According to HSE06 on r2SCAN geometries, a Zn atom (neighbours O at 2.08, 2.13, 2.15 and 2.15 Å; H at 1.58 Å; nearest metal Zn at 2.73 Å; 1.58 Å from the defect) at an O vacancy holding one H (charge -1; as H on metal; the missing O was bonded to 1 In and 3 Zn; nearest metals In at 1.4 Å, Zn at 2.2 Å, Zn at 2.4 Å, Zn at 3.0 Å and In at 3.2 Å) in amorphous-phase InGaZnO4 (remark: such values missed their lab check; a learned potential made the glass; metals trap two of the electrons, and in HSE06 such forms are almost never as stable as charge +1; includes a lasting rearrangement of the glass) has a quadrupole coupling C_Q of ⁶⁷Zn of -24.6 MHz and a field-gradient asymmetry η of 0.77. At the r2SCAN+rVV10 level, P42/nmc-phase HfO2 whose cation sites are 6.25% Mg and whose O sites are 3.12% vacant, the vacancies compensating the dopant (Hf30Mg2O62 SQS supercell, one configuration, matched to the polar phase's (001) plane at 0% biaxial strain, own lowest-energy orientation) (remark: the tetragonal cell is distorted, and is tetragonal only on average) shows a volume per cation site of 33.01 Å³ and a mean in-plane stress (positive if tensile) of 1.0 GPa. According to ωB97M-V//r2SCAN+rVV10, the reaction Br* + H* → HBr(g) (recombinative desorption) at two neighbouring atoms of a step's edge (C-Br and C-H) on H-covered 4H-SiC(0001) with bilayer steps, apart from the reacting sites (2.62 nm² slab cell) (remark: not checked against measurements) has a reaction energy (to the separated products) of 3.56 eV. According to rev-vdW-DF2, the reaction MoF6* + Si* → MoF5* + SiF* on Si-terminated Mo5Si3(110) (remark: the saddle is only one stage's, and another may be higher; DFT didn't follow the whole path) has a Mo-F distance in the transition state (breaking bond) of 1.92 Å, a F-Si distance in the transition state (forming bond) of 2.66 Å, a magnitude of the transition state's imaginary frequency (rigid slab) of 49 cm-1, a net Bader charge on the adsorbate in the transition state of -0.80 e and a zero-point correction to the forward barrier of -0.02 eV. At the HSE06 (relaxed in HSE06) level, F occupying the oxygen site in amorphous 2:1:1 In-Ga-Zn oxide (at the position of a host O atom formerly bound to In (2.02 Å), In (2.06 Å) and In (2.12 Å)) (remark: a learned potential made the glass; not checked against measurements; one site in one model; the ion has left its site, so it's more like an interstitial near a neutral vacancy) shows a transition level below conduction band (+1/-1) of -0.59 eV. According to ωB97X-D3(BJ), the reactant complex of the gas-phase protolysis InF3 + HI → InF2I + HF (singlet) has a H-F distance (bond that the reaction forms) of 2.71 Å and a H-F Mayer bond order (bond that the reaction forms) of 0.00. At the GGA-PBEsol level, the band of the antisymmetric C-H stretch of CH3 bonded to C (12 modes per cell) at the reacting site after the step O-H* + Mo(NtBu)2(NMe2)2 → O-Mo(NtBu)2(NMe2)* + HNMe2 on hydroxylated (101) face of α-cristobalite SiO2 with 4.9 OH nm⁻² present as single silanols (lateral cell size 1.6 nm²) (remark: the product may have lower forms) shows a mean length of the stretching bonds of 1.103 Å. According to LDA, anatase TiO2 with 7 Ti replaced by Ge in a supercell of 8 formula units (one quasirandom arrangement, vanishing stress tensor, sp. gr. P-42m) (remark: not checked against measurements) has a calculated band gap of 3.01 eV. At the r2SCAN+rVV10 level, NMe3 adsorbed on TiN(111), with a full layer of O in the places of the next N (intact molecule, surface coverage 1.08 nm^-2) (remark: an idealized termination; a bond of the surface opens) shows a deformation energy of the surface of 1.32 eV, a deformation energy of the adsorbate of 0.06 eV, an interaction energy of the deformed adsorbate and surface of -2.57 eV and a nonlocal dispersion term of the adsorption energy of -0.30 eV. At the PBEsol ΔSCF on HSE06 geometries level, a Si atom (bonded to 3 O at 1.62 to 1.63 Å and 1 Si at 2.46 Å; 1.3 Å from the defect's centre; 4.5 Å into the amorphous SiO2 from the interface) at an O vacancy (charge 0; 4.0 Å into the amorphous SiO2 from the interface) in a stack of SiO2 on a 4H-SiC(11-20) substrate (remark: atoms' shifts narrowly missed their lab check; one small model of the interface; the frozen core made Si's shifts 12% too large in test molecules; includes this model's interface dipole) shows a core-level Si 2p binding-energy shift (relative to the mean line inside the 4H-SiC without the defect) of 1.69 eV, an initial-state part of the Si 2p shift (relative to the mean line inside the 4H-SiC without the defect) of 0.62 eV and a final-state (screening) part of the Si 2p shift (relative to the mean line inside the 4H-SiC without the defect) of 1.07 eV. According to HSE06 (relaxed in HSE06), H interstitial in amorphous In-Ga-Zn-O (In:Ga:Zn = 1:2:1) (remark: a learned potential made the glass; not checked against measurements; the RPA puts such levels lower in energy) has a standard deviation over samples of the transition level (+1/-1, between each charge's most stable site, counting only the hydride at -1) of 0.19 eV and a standard deviation over samples of the transition level (+1/-1, between each charge's most stable site) of 0.23 eV. According to r2SCAN on r2SCAN+rVV10 geometries, substitutionally doped 2H-WSe2 (P63/mmc, As on Se, site fraction 6.25%, N_As = 2.0×10²¹ cm⁻³) (layered bulk crystal, periodic neutral dopants, pristine r2SCAN+rVV10 cell, no SOC) (remark: not checked against measurements; the sampled k-points may miss some valleys) has a Fermi level below the valence band edge (undoped host with as many holes in jellium) of 0.461 eV. According to r2SCAN+rVV10, an uncharged 180° domain wall in an SnS-type monolayer of SnS (at -2% strain along the armchair axis with the other axis held, started on a row with an upper metal, two walls per 10 cells) (remark: not checked against measurements; the wall may be at a saddle, and functionals differ widely) has a wall energy (negative if stripes are preferred) of 45.00 meV/Å, a wall width (from the steepest gradient between rows) of 6.9 Å and a peak polar displacement between the walls as a share of the uniform layer's of 0.99. According to B2GP-PLYP-D3(BJ)//ωB97X-D3(BJ), the electron-impact fragmentation of RhFCl2 gas into the cation RhCl2⁺ and the atomic anion F⁻ (remark: not checked against measurements; a ground state's spin is unsure) has a thermochemical threshold energy at 0 K of 9.47 eV. According to rev-vdW-DF2, the reaction MoCl5(gas) + 5/4 N2H4(gas) ⟶ Mo(solid) + 5/4 N2(gas) + 5 HCl(gas) (remark: this method missed its lab check, putting depositions too far uphill) has an electronic reaction energy of 0.40 eV, a reaction free energy with each gas at 1 bar (200 °C) of -2.69 eV, a reaction free energy with each gas at 1 bar (300 °C) of -3.21 eV and a reaction free energy with each gas at 1 bar (400 °C) of -3.73 eV. According to ωB97M-V//ωB97X-D3(BJ), OH⁻ loss from CrO2(OH)⁻ to form CrO2 in the gas phase (remark: not checked against measurements; the double hybrid and the other functionals disagree) has a dissociation energy at 0 K of 4.93 eV. At the ωB97M-V/SMD//B3LYP-D4 level, the aqueous cleavage of the Si-N bond of Si(OSi(OH)3)(OH)2-NHSiH3 (a cluster model of nitride with silica on it) by water (helped by H3PO4) (associative pathway, 3 additional explicit waters, etchant concentration 1 mol/L) (remark: this method missed its lab check) shows an electronic energy of the reactant complex relative to the separated reactants of -70.2 kJ/mol, an electronic energy of the first transition state relative to the separated reactants (Si-O forms) of -51.5 kJ/mol, an electronic energy of the intermediate relative to the separated reactants (adduct) of -68.8 kJ/mol, an electronic energy of the second transition state relative to the separated reactants (Si-N breaks and H transfer) of -46.2 kJ/mol and an electronic energy of the product complex relative to the separated reactants of -118.0 kJ/mol. At the r2SCAN + transition-state theory with r2SCAN vibrations level, Ti_Si–V_Si defect complex in Ti5Si3 (P63/mcm) (remark: this method missed its lab check on diffusion in compounds; uses lower magnetic states in which it wasn't relaxed) shows a log10 of the defect's own diffusion coefficient in cm²/s at 300 °C (along c) of -21.9. At the r2SCAN with spin–orbit coupling level, LiPt (P-6m2) (remark: not checked against measurements) shows a squared Drude plasma energy (along a) of 57.4 eV² and a squared Drude plasma energy (along c) of 9.83 eV². At the HSE06-D3(BJ)//r2SCAN+rVV10 level, the reaction O-H* + Hf(NMe2)4 → O-Hf(NMe2)3* + HNMe2 (Hf(NMe2)4 = tetrakis(dimethylamido)hafnium) at a full inhibitor layer of hexafluoroacetylacetone (enol) (bound by Hhfac + OH* → C5HO2F6* + H2O; 2.5 per nm²) on a-HfO2 slab with 6.7 surface OH per nm² (lateral cell area: 1.19 nm²) (remark: not checked against measurements; a surface atom is drawn up, over an unknown barrier; an unconfirmed saddle; one patch of a glass that a learned potential made) shows a transition-state energy (relative to the separated reactants) of 1.88 eV, an activation barrier (from the adsorbed state) of 2.46 eV and a shift of the transition-state energy by the inhibitor (inhibited less uninhibited surface, each at its best site) of 3.93 eV. According to RPBE//r2SCAN+rVV10, the etch step (*Si)GeI3 + HCl(g) → *SiH + GeI3Cl(g) (HCl breaking the last Ge-Si back bond) on Si(111):H with one H per top Si (lateral cell area of 1.15 nm²) (remark: r2SCAN+rVV10 missed its lab check on barriers; a lower path may exist) has an activation barrier (from the adsorbed state) of 2.35 eV, a transition-state energy (relative to the separated reactants) of 2.40 eV, a reverse barrier (from the adsorbed products) of 2.90 eV and an overall barrier (largest rise from any state to a later one, desorption included) of 2.40 eV. According to rev-vdW-DF2, surface decomposition of CH3CH* to CH2CH* + H* on the Al termination of Al3Ti(110) (remark: this method missed its lab check) has an activation barrier from the adsorbed reactant of 1.09 eV. At the harmonic transition-state theory on r2SCAN+rVV10//rev-vdW-DF2 level, the reaction SiI3OH* → SiI2OH* + I* on Si-terminated tetragonal MoSi2(112) (remark: the same calculation in rev-vdW-DF2 missed its lab check on barriers) shows a log10 of the forward rate constant in s⁻¹ (200 °C) of 8.2, a log10 of the forward rate constant in s⁻¹ (300 °C) of 9.1, a log10 of the forward rate constant in s⁻¹ (400 °C) of 9.7, a log10 of the backward rate constant in s⁻¹ (300 °C, per site at unit coverages) of -5.5 and a log10 of the reaction probability per collision from the gas (300 °C) of -1.7. According to B2GP-PLYP-D3(BJ)//ωB97X-D3(BJ), gaseous CoCp(CO)⁺ (quartet, cation of: carbonyl(cyclopentadienyl)cobalt) (remark: the doublet is spin-contaminated, so the true gap may differ much; a ground state's spin is unsure) has an electronic energy of the doublet relative to the quartet of 0.05 eV. At the r2SCAN+rVV10 level, the reaction In(OCH3)2* + F* + CH3OH(g) → In(OCH3)3* + HF(g) at a top In atom (originally bonded to 3 O and 3 F) on fluorinated bixbyite In2O3(111), F areal density 3.4 × 10¹⁴ cm⁻² (lateral cell area of 1.78 nm²) (remark: not checked against measurements) shows a reaction energy of the ligand's uptake of 0.19 eV. At the r2SCAN-D4//PBE0-D3(BJ) level, the gas-phase reaction Ir(C5Me5)(cod) + H2 → IrH(cod) + C5Me5H (cod: 1,5-cyclooctadiene) (remark: not checked against measurements) shows a reaction enthalpy at 298 K of 237.9 kJ/mol. At the B2GP-PLYP-D3(BJ)//ωB97X-D3(BJ) level, the gas-phase dissociative electron attachment e⁻ + In(hfac) → In + hfac⁻ (hfac: hexafluoroacetylacetonato) (remark: not checked against measurements) shows a thermochemical threshold energy at 0 K of 0.33 eV. According to rev-vdW-DF2, an adlayer of RuCp on Ru(0001) (simulation cell of 1.02 nm² in the surface plane) (remark: not checked against measurements) has a mean formation energy per adsorbate (1.0 per nm², against Ru(s), CH4(g) and H2(g)) of 4.95 eV, a mean formation energy per adsorbate (2.0 per nm², against Ru(s), CH4(g) and H2(g)) of 5.02 eV, a mean formation energy per adsorbate (2.9 per nm², against Ru(s), CH4(g) and H2(g)) of 5.02 eV and a mean formation energy per adsorbate (3.9 per nm², against Ru(s), CH4(g) and H2(g)) of 5.13 eV. According to GGA-PBEsol, the band of the antisymmetric C-H stretch of CH3 bonded to Si (the lower in wavenumber of 2 such; 2 modes per cell) at the reacting site after the step SiMe3(NMe2) → SiMe3* + NMe2* on adsorbate-free (0001) surface of the α polymorph of Al2O3 (lateral cell size 1.4 nm²) (remark: not checked against measurements; the product may have lower forms) has an infrared intensity (per cell, field normal to the surface) of 4.2 km/mol. According to ωB97X-D3(BJ), gaseous CF2=CFCH=CH2⁺ (doublet, cation of: 1,1,2-trifluoro-1,3-butadiene) has a C-H bond length of 1.084 Å, a shortest C-C bond length of 1.366 Å, a longest C-C bond length of 1.405 Å, a shortest C-F bond length of 1.274 Å and a longest C-F bond length of 1.307 Å. According to B2GP-PLYP-D3(BJ)//ωB97X-D3(BJ), the gas-phase dissociative ionization e⁻ + TiCp(NMe2) → TiCp⁺ + NMe2 + 2 e⁻ (remark: not checked against measurements) has a thermochemical threshold energy at 0 K of 9.22 eV. At the r2SCAN+rVV10//rev-vdW-DF2 level, BHOC(CH3)(CHC(CH3)(O)) adsorbed on Cu(111) (remark: the same calculation in rev-vdW-DF2 missed its lab check; some starts fell apart, so it may be short-lived) shows a formation energy (against BH3(g), H2O(g), CH4(g) and H2(g)) of 4.24 eV.